First-principles data

r2SCAN gives the point defect P_i in Zr6ON in R32, rhombohedral a P–host binding energy for a single guest atom of 1.83 eV, a ΔV on adding one P atom of 15.3 Å^3 and a ΔM_tot of the cell on adding one P atom of 0.00 μ_B. r2SCAN predicts that the point defect P_i in C49 titanium disilicide in Cmcm, orthorhombic (remark: with the framework broken) has a P–host binding energy for a single guest atom of -4.52 eV. r2SCAN gives interstitial P in monoclinic Nb6C5 in C2/m a P–host binding energy for a single guest atom of -1.43 eV, a ΔV on adding one P atom of 12.5 Å^3 and a ΔM_tot of the cell on adding one P atom of 0.00 μ_B. r2SCAN predicts that the point defect P_i in Ni5B2 in C2/c, monoclinic (remark: with one B atom pushed out of its site, with the framework broken) has a P–host binding energy for a single guest atom of 0.23 eV. r2SCAN predicts that the point defect P_i in Ti3GaC in Cmcm, orthorhombic has a P–host binding energy for a single guest atom of -1.33 eV, a ΔV on adding one P atom of 18.1 Å^3 and a ΔM_tot of the cell on adding one P atom of 0.00 μ_B. r2SCAN predicts that the point defect P_i in Co7Ni3 in Amm2, orthorhombic (remark: with the framework broken) has a P–host binding energy for a single guest atom of -1.70 eV. r2SCAN gives the point defect P_i in Hf3C2O in C2/m, monoclinic (remark: with one O atom pushed out of its site, with the framework broken) a P–host binding energy for a single guest atom of -0.97 eV. r2SCAN predicts that interstitial P in Sc2C in P-3m1 has a P–host binding energy for a single guest atom of 2.61 eV, a ΔV on adding one P atom of 17.3 Å^3 and a ΔM_tot of the cell on adding one P atom of 0.00 μ_B. r2SCAN gives the point defect P_i in Ba2CaO3 in P-3m1, trigonal (remark: may include the filling of a band, with the framework broken) a P–host binding energy for a single guest atom of -2.81 eV. r2SCAN predicts that the point defect P_i in Ti3Ni7 in C2/m, monoclinic (remark: with the framework broken) has a P–host binding energy for a single guest atom of -0.05 eV. r2SCAN predicts that the point defect P_i in BiInO4 in Cmmm, orthorhombic has a P–host binding energy for a single guest atom of 5.87 eV, a ΔV on adding one P atom of 34.3 Å^3 and a ΔM_tot of the cell on adding one P atom of 0.00 μ_B. r2SCAN predicts that the point defect P_i in TiW3 in Fm-3m, cubic has a P–host binding energy for a single guest atom of -2.33 eV, a ΔV on adding one P atom of 19.2 Å^3 and a ΔM_tot of the cell on adding one P atom of 0.00 μ_B. r2SCAN predicts that the point defect P_i in MnFe2Sn3 in Cmmm, orthorhombic has a P–host binding energy for a single guest atom of -0.74 eV, a ΔV on adding one P atom of 10.3 Å^3 and a ΔM_tot of the cell on adding one P atom of 1.39 μ_B. r2SCAN gives the point defect P_i in CuAg in P4/nmm, tetragonal a P–host binding energy for a single guest atom of -1.02 eV, a ΔV on adding one P atom of 22.5 Å^3 and a ΔM_tot of the cell on adding one P atom of 0.00 μ_B. r2SCAN gives the point defect P_i in Y5Zr3N8 in R-3m, rhombohedral (remark: with one N atom pushed out of its site) a P–host binding energy for a single guest atom of -3.91 eV and a ΔV on adding one P atom of 24.3 Å^3. r²SCAN+rVV10 gives the point defect P_i in ordered Hg0.75Cd0.25Te in P-43m, cubic (remark: with the framework broken) a P–host binding energy for a single guest atom of -2.22 eV.